DFT results

An O atom (bonded to 1 In, 1 Ga and 1 Zn; to 1 In, 1 Ga and 2 Zn without the defect; 2.67 Å from the defect) at an O vacancy holding one H (charge +1; as H on metal; the missing O was bonded to 1 In and 2 Zn; nearest metals Zn at 1.5 Å, Zn at 1.6 Å, In at 2.5 Å, Ga at 2.9 Å and Zn at 3.4 Å) in reduced-density amorphous InGaZnO4 (ρ = 5.53 g cm⁻³) was studied in DFT-r2SCAN (remark: not checked against measurements; a learned potential made the glass; without the cell's charged background, about 0.2 eV higher per unit of positive charge; with the core hole its sign may differ), where its initial-state O 1s binding energy relative to the average for oxygen in the defect-free film equals -0.25 eV and its initial-state contribution to the O 1s binding energy shift, referenced to the same atom with no defect present equals -0.65 eV.